| crystal | symmetry | system | functional | remark | result | lab value |
|---|---|---|---|---|---|---|
| MoWSSe$_{3}$ | P3m1 | uniaxial strain ∥ [11$\bar{2}$0]: +2%, transverse dimensions constant | DFT (LDA) | - | harmonic mean of the directional hole effective masses 0.775 m0 | - |
| TiO$_{2}$-II | - | +1% axial strain in the [001] direction | GFN1-xTB (tight binding) | - | harmonic mean of the directional hole effective masses 1.138 m0; strain energy per atom 0.637 meV/atom; uniaxial stress (+ tensile, − compressive) 2.179 GPa | unstrained TiO2 (anatase, I41/amd): hole mass = 0.8 m_e (298 K) |
| ScB$_{7}$N$_{8}$ | Amm2 | - | DFT (LDA) | - | harmonic mean of the directional hole effective masses 4.904 m0 | - |
| Cu2InGaO4 | P-3m1 | - | r2SCAN+D3(BJ) | doubtful | harmonic mean of the directional hole effective masses 3.074 m0 | - |
| GaAlAsP | Pm | -4.5% uniaxial strain along [010], other dimensions held | DFT-PBEsol | - | harmonic mean of the directional hole effective masses 0.230 m0; strain energy per atom 21.79 meV/atom; uniaxial stress (+ tensile, − compressive) -7.346 GPa | - |
| orthorhombic MgGeN2 | Pna21 | +3% uniaxial strain along [010], other dimensions held | DFT-PBEsol | - | harmonic mean of the directional hole effective masses 0.542 m0; strain energy per atom 8.066 meV/atom; uniaxial stress (+ tensile, − compressive) 7.370 GPa | - |
| BiCs$_{3}$SbBr$_{9}$ | P3m1 | +3.38% [11$\bar{2}$0]/[1$\bar{1}$00] shear strain | DFT-PBEsol | - | harmonic mean of the directional hole effective masses 1.014 m0; strain energy per atom 0.720 meV/atom; stress in shear 0.183 GPa | - |
| AlSc$_{2}$BN$_{4}$ | Cm | - | DFT-PBEsol | doubtful | harmonic mean of the directional hole effective masses 0.908 m0 | - |
| CsCdBr3 | P63/mmc | - | DFT-PBEsol | doubtful | harmonic mean of the directional hole effective masses 0.925 m0 | - |
| YNaCs$_{2}$Cl$_{6}$ | Fm$\bar{3}$m | under 1 GPa pressure | DFT-PBEsol | doubtful | harmonic mean of the directional hole effective masses 1.640 m0 | - |
| CoZrP | F$\bar{4}$3m | - | DFT-PBE | - | harmonic mean of the directional hole effective masses 1.235 m0; Voigt–Reuss–Hill shear modulus 83.42 GPa; Young's modulus E in the Hill approximation 214.7 GPa; elastic tensor component C$_{11}$ 291.4 GPa; elastic tensor component C$_{12}$ 106.2 GPa | - |
| SnAl$_{2}$MgO$_{6}$ | R32 | under 8 GPa pressure | DFT-PBEsol | - | harmonic mean of the directional hole effective masses 0.673 m0 | - |
| GaAgCl$_{4}$ | C2/m | - | PBE+D3(BJ) | doubtful | harmonic mean of the directional hole effective masses 1.527 m0 | - |
| AlGa$_{2}$N$_{3}$ | Immm | - | optB88-vdW | - | harmonic mean of the directional hole effective masses 0.586 m0 | - |
| WMoTe4 | P-6m2 | +1.5% biaxial strain in the (0001) plane | WC | - | harmonic mean of the directional hole effective masses 1.211 m0 | - |
| Al$_{2}$LuLaO$_{6}$ | P4/mmm | - | DFT-PBEsol | - | harmonic mean of the directional hole effective masses 1.348 m0 | - |
| Y$_{2}$CdS$_{4}$ thiospinel | - | - | optB88-vdW | - | harmonic mean of the directional hole effective masses 0.512 m0 | - |
| SnPbSr$_{2}$O$_{6}$ | I4/m | under 6 GPa pressure | GLLB-SC | doubtful | harmonic mean of the directional hole effective masses 0.784 m0 | - |
| wurtzite CdS | P6$_{3}$mc | +6.75% [0001]/[1$\bar{1}$00] shear strain | DFT-PBE | - | harmonic mean of the directional hole effective masses 0.340 m0; strain energy per atom 5.558 meV/atom; stress in shear 1.005 GPa | unstrained CdS (P63mc): hole mass = 0.8 m_e (density-of-states) |
| AgLi$_{4}$F$_{5}$ | C2/m | biaxially strained by +0.75% in the (001) plane | DFT-PBE | doubtful | harmonic mean of the directional hole effective masses 8.486 m0 | - |
| CdZnGe$_{2}$O$_{6}$ | R3 | - | r2SCAN+D3(BJ) | doubtful | harmonic mean of the directional hole effective masses 2.992 m0 | - |
| Sn$_{2}$CdMgO$_{4}$ | Pm | - | rev-vdW-DF2 | - | harmonic mean of the directional hole effective masses 1.247 m0 | - |
| HfSnO$_{4}$ | I4$_{1}$/a | - | revTPSS | - | harmonic mean of the directional hole effective masses 1.932 m0 | - |
| ZrSiO4 | P-421m | at 2.5 GPa | DFT-PBE | - | harmonic mean of the directional hole effective masses 2.224 m0 | - |